With r2SCAN ΔSCF, we obtain for an In atom (with a share of the trapped electrons; neighbours O at 2.17, 2.20, 2.23, 2.24 and 2.24 Å; nearest metal Zn at 3.17 Å; 2.1 Å from the defect) at an O vacancy (charge 0; the missing O was bonded to 2 In and 2 Zn; nearest metals Zn at 1.7 Å, In at 2.1 Å, In at 2.1 Å, Zn at 2.7 Å and Zn at 3.3 Å) in a-In-Zn-O (cation ratio In:Zn = 1:2) (remark: not checked against measurements; a learned potential made the glass; it may ionize in a larger cell) a core-level In 3d binding-energy shift (relative to its element's mean in the defect-free film) of -0.07 eV.
With HSE06 ΔSCF on r2SCAN geometries, we obtain for an In atom (neighbours O at 1.99, 2.02, 2.07 and 2.08 Å; nearest metal In at 3.25 Å; 2.17 Å from the defect) at an O vacancy (charge +2; the missing O was bonded to 3 In; nearest metals In at 1.9 Å, In at 2.0 Å, In at 2.2 Å, In at 3.7 Å and In at 3.9 Å) in amorphous In-Zn oxide (In:Zn = 5:1) (remark: not checked against measurements; a learned potential made the glass; without the cell's charged background, about 0.2 eV higher per unit of positive charge) a core-level In 3d binding-energy shift (relative to its element's mean in the defect-free film) of 0.51 eV.
With HSE06 ΔSCF on r2SCAN geometries, we obtain for niobium incorporated on the indium sublattice in cubic InP (No. 216) (charge +2, atom: In with 4 P at 2.54 to 2.66 Å, 4.2 Å from the defect) (remark: such values missed their lab check, which had only other elements; one k-point can split like atoms by about 0.3 eV) a core-level In 3d binding-energy shift (relative to the perfect crystal) of 0.55 eV.
With HSE06 ΔSCF on r2SCAN geometries, we obtain for an In atom (with a share of the trapped electrons; neighbours O at 2.07, 2.20, 2.30 and 2.44 Å; nearest metal In at 2.90 Å; 1.64 Å from the defect) at an O vacancy with one H 2.5 Å away (charge -1; as H on metal; the missing O was bonded to 3 In and 1 Zn; the metals nearest to the vacant site are In at 1.6 Å, In at 1.8 Å, Zn at 2.7 Å, In at 2.7 Å and In at 3.3 Å) in non-crystalline In–Ga–Zn oxide with [In]:[Ga]:[Zn] = 5:1:3 (remark: not checked against measurements; a learned potential made the glass; metals trap two of the electrons, and in HSE06 such forms are almost never as stable as charge +1; without the cell's charged background, about 0.2 eV higher per unit of positive charge) a core-level In 3d binding-energy shift (relative to its element's mean in the defect-free film) of -0.06 eV.
With r2SCAN ΔSCF on HSE06 geometries, we obtain for an In atom (bonded to 1 H at 1.92 Å and 5 O at 2.06 to 2.40 Å; bonded to the added H; 6.3 Å into the amorphous InGaZnO4 from the interface) at an O vacancy with added 2 H (charge +2; 6.8 Å into the amorphous InGaZnO4 from the interface) in a stack of amorphous InGaZnO₄ capped with amorphous Al₂O₃ (remark: atoms' shifts narrowly missed their lab check; one small model of the interface; includes a wider rearrangement of the stack; atoms move off their sites) a core-level In 3d binding-energy shift (relative to the same atom without the defect) of 0.78 eV.
With r2SCAN ΔSCF, we obtain for an In atom (with a share of the trapped electrons; neighbours O at 2.06, 2.17, 2.35 and 2.48 Å; nearest metal In at 2.73 Å; 4.89 Å from the defect) at interstitial H (charge -1; as a hydroxyl; nearest metals Zn at 2.6 Å, In at 2.7 Å, Ga at 2.8 Å, Zn at 2.8 Å and In at 2.8 Å) in non-crystalline In–Ga–Zn oxide with [In]:[Ga]:[Zn] = 5:1:6 (remark: not checked against measurements; a learned potential made the glass; it may ionize in a larger cell; metals trap two of the electrons, and in HSE06 such forms are almost never as stable as charge +1; without the cell's charged background, about 0.2 eV higher per unit of positive charge) a core-level In 3d binding-energy shift (relative to its element's mean in the defect-free film) of -0.51 eV.
Calculations on the metal atom (of those within 4 Å) whose 1s level changes most at an O vacancy (charge +2) in amorphous In2O3 with HSE06 ΔSCF on r2SCAN geometries (remark: not checked against measurements; a learned potential made the glass; without the cell's charged background, about 0.2 eV higher per unit of positive charge; some sites aren't minima in HSE06; some sites include a lasting rearrangement of the glass) yield a core-level In 3d binding-energy shift (relative to its element's mean in the defect-free film, mean over 29 sites where that is In) of 0.39 eV, a core-level In 3d binding-energy shift (relative to its element's mean in the defect-free film, lowest of 29 sites where that is In) of -0.17 eV, a core-level In 3d binding-energy shift (relative to its element's mean in the defect-free film, highest of 29 sites where that is In) of 0.90 eV, a core-level In 3d binding-energy shift (relative to its element's mean in the defect-free film, mean over the 6 sites where it's bonded to 4 O) of 0.48 eV and a core-level In 3d binding-energy shift (relative to its element's mean in the defect-free film, mean over the 21 sites where it's bonded to 5 O) of 0.36 eV.
Calculations on an In atom (bonded to 5 O at 2.03 to 2.50 Å; 2.4 Å from the defect's centre; 3.1 Å into the amorphous In2O3 from the interface) at an O vacancy (charge 0; 1.3 Å into the amorphous In2O3 from the interface) in a stack of amorphous HfO2 on amorphous In2O3 with PBEsol ΔSCF on HSE06 geometries (remark: atoms' shifts narrowly missed their lab check; one small model of the interface) yield a core-level In 3d binding-energy shift (relative to the same atom without the defect) of 0.10 eV, an initial-state part of the In 3d shift (relative to the same atom without the defect) of 0.42 eV and a final-state (screening) part of the In 3d shift (relative to the same atom without the defect) of -0.32 eV.
Calculations on an In atom (with a share of the trapped electrons; neighbours O at 2.18, 2.22, 2.24 and 2.26 Å; nearest metal In at 2.94 Å; 1.61 Å from the defect) at an O vacancy (charge 0; the missing O was bonded to 3 In; nearest metals In at 1.6 Å, In at 1.8 Å, In at 2.3 Å, Ga at 3.6 Å and In at 3.8 Å) in a-In-Ga-O (cation ratio In:Ga = 3:1) with r2SCAN ΔSCF (remark: not checked against measurements; a learned potential made the glass) yield a core-level In 3d binding-energy shift (relative to its element's mean in the defect-free film) of -0.21 eV.
Calculations on an In atom (with a share of the trapped electrons; neighbours O at 2.12, 2.23, 2.26, 2.26 and 2.45 Å; nearest metal In at 3.04 Å; 2.0 Å from the defect) at an O vacancy (charge 0; the missing O was bonded to 2 In and 2 Zn; nearest metals In at 1.5 Å, In at 2.0 Å, Zn at 2.5 Å, Zn at 2.9 Å and Zn at 3.0 Å) in a-In-Zn-O (cation ratio In:Zn = 1:3) with LAK ΔSCF on r2SCAN geometries (remark: not checked against measurements; a learned potential made the glass; includes a lasting rearrangement of the glass) yield a core-level In 3d binding-energy shift (relative to its element's mean in the defect-free film) of -0.24 eV.
With LAK ΔSCF on r2SCAN geometries, we obtain for an In atom (neighbours O at 2.17, 2.17, 2.20, 2.23 and 2.34 Å; H at 1.93 Å; nearest metal Ga at 3.05 Å; 1.93 Å from the defect) at an O vacancy holding two H (charge +2; as one H on metal and a hydroxyl; the missing O was bonded to 2 In and 2 Zn; nearest metals In at 2.1 Å, In at 2.1 Å, Zn at 2.2 Å, Zn at 2.5 Å and Ga at 3.4 Å) in amorphous InGaZnO4 (cooled at 3 K/ps) (remark: not checked against measurements; a learned potential made the glass; without the cell's charged background, about 0.2 eV higher per unit of positive charge) a core-level In 3d binding-energy shift (relative to its element's mean in the defect-free film) of 0.60 eV.
With HSE06 ΔSCF on r2SCAN geometries, we obtain for a metal with a share of the trapped electrons at an O vacancy (charge 0) in non-crystalline In–Ga–Zn oxide with [In]:[Ga]:[Zn] = 2:1:3 (remark: not checked against measurements; a learned potential made the glass; some sites may ionize in a larger cell; some sites include a lasting rearrangement of the glass) a core-level In 3d binding-energy shift (relative to its element's mean in the defect-free film, mean over the 5 sites where it's bonded to 5 O) of -0.64 eV, a core-level Zn 2p binding-energy shift (relative to its element's mean in the defect-free film, mean over 7 sites where that is Zn) of 0.09 eV, a core-level Zn 2p binding-energy shift (relative to its element's mean in the defect-free film, lowest of 7 sites where that is Zn) of -0.15 eV, a core-level Zn 2p binding-energy shift (relative to its element's mean in the defect-free film, highest of 7 sites where that is Zn) of 0.60 eV and a scatter (1σ) of the core-level Zn 2p binding-energy shift (over 7 sites where that is Zn) of 0.24 eV.
Calculations on an In atom (with a share of the trapped electrons; neighbours O at 2.08, 2.11 and 2.14 Å; nearest metal In at 2.76 Å; 1.56 Å from the defect) at an O vacancy with one H 3.6 Å away (charge -1; as H on metal; the missing O was bonded to 2 In and 1 Zn; the metals nearest to the vacant site are In at 1.6 Å, In at 2.1 Å, In at 2.2 Å, Zn at 2.6 Å and Zn at 3.1 Å) in amorphous In-Ga-Zn oxide (In:Ga:Zn = 3:1:1) with HSE06 ΔSCF on r2SCAN geometries (remark: not checked against measurements; a learned potential made the glass; it may ionize in a larger cell; metals trap two of the electrons, and in HSE06 such forms are almost never as stable as charge +1; without the cell's charged background, about 0.2 eV higher per unit of positive charge) yield a core-level In 3d binding-energy shift (relative to its element's mean in the defect-free film) of -0.65 eV.
Calculations on an In atom (with a share of the trapped electrons; neighbours O at 2.20, 2.31, 2.38 and 2.39 Å; nearest metal Zn at 2.74 Å; 3.99 Å from the defect) at interstitial H (charge -1; as a hydroxyl; nearest metals Zn at 2.5 Å, Ga at 2.5 Å, Ga at 2.6 Å, Zn at 2.9 Å and Ga at 3.1 Å) in non-crystalline In–Ga–Zn oxide with [In]:[Ga]:[Zn] = 1:2:1 with r2SCAN ΔSCF (remark: not checked against measurements; a learned potential made the glass; it may ionize in a larger cell; metals trap two of the electrons, and in HSE06 such forms are almost never as stable as charge +1; includes a lasting rearrangement of the glass; without the cell's charged background, about 0.2 eV higher per unit of positive charge) yield a core-level In 3d binding-energy shift (relative to its element's mean in the defect-free film) of -0.71 eV.
With HSE06 ΔSCF on r2SCAN geometries, we obtain for an In atom (neighbours O at 2.06, 2.10, 2.11, 2.11 and 2.28 Å; nearest metal Zn at 2.99 Å; 2.26 Å from the defect) at an O vacancy (charge +2; the missing O was bonded to 4 In; nearest metals In at 2.3 Å, In at 2.5 Å, In at 2.6 Å, Zn at 3.2 Å and In at 3.4 Å) in amorphous In-Ga-Zn oxide (In:Ga:Zn = 4:2:3) (remark: not checked against measurements; a learned potential made the glass; without the cell's charged background, about 0.2 eV higher per unit of positive charge) a core-level In 3d binding-energy shift (relative to its element's mean in the defect-free film) of -0.07 eV.
Calculations on an In atom (neighbours O at 2.12, 2.14, 2.15, 2.18, 2.22 and 2.37 Å; nearest metal Zn at 2.88 Å) in a-In-Zn-O (cation ratio In:Zn = 2:1) (quenched sample no. 4, free of defects) with HSE06 ΔSCF on r2SCAN geometries (remark: not checked against measurements; a learned potential made the glass) yield a core-level In 3d binding-energy shift (relative to its element's mean in the defect-free film) of -0.23 eV.